DFT results

DFT-PBE predicts that CsAlGeO4 (I-4) has a density of 3.75 g/cm3 and a cohesive energy per atom of 5.10 eV per atom.